Formula  Symmetry  Theory  Energy separation between the two highest valence bands [eV]
ZnSr2Te3  Pnma  r²SCAN+rVV10  0.00
H4N2SO2  Fdd2  r²SCAN+rVV10  0.20
Ga2Ca3P4  Pnnm  DFT (r2SCAN)  0.00
Se2S  P1  r²SCAN+rVV10  0.21
Ac2AsH3  C2/m  DFT (r2SCAN)  0.00
Hf2La2O5Te2  I4/mmm  r²SCAN+rVV10  0.00
C13H10BrNO2  P-1  r²SCAN+rVV10  0.04
Bi2Ag2NaCs3  Pm  r²SCAN+rVV10  0.00
GaScCaS4  Imma  DFT (r2SCAN)  0.08
AgCaAsO4  Cmcm  DFT (r2SCAN)  0.00
SnKRbSe3  P-1  r²SCAN+rVV10  0.03
VMgTlO4  F-43m  DFT (r2SCAN)  0.00
C8H8O3S  P2_1/c  r²SCAN+rVV10  0.00
Ag4TeO5  C2/c  DFT (r2SCAN)  0.00
Zn2NaRb3H8  P-3m1  DFT (r2SCAN)  0.31
C18H34Ge4S2  P-1  r²SCAN+rVV10  0.93
Sr17Ge6N14  P-1  DFT (r2SCAN)  0.13
HgGeI2  R3m  r²SCAN+rVV10  1.21
CdMgS2  P4/mmm  DFT (r2SCAN)  0.01
Nb3CuRbCl9  P-1  DFT (r2SCAN)  0.01
KRbSiSe3  C2/m  r²SCAN+rVV10  0.17
ZrAu2Rb2Se4  C222  r²SCAN+rVV10  0.28
AlCdNaCl6  P312  r²SCAN+rVV10  0.00
C10H9ClN2O  P-1  r²SCAN+rVV10  0.01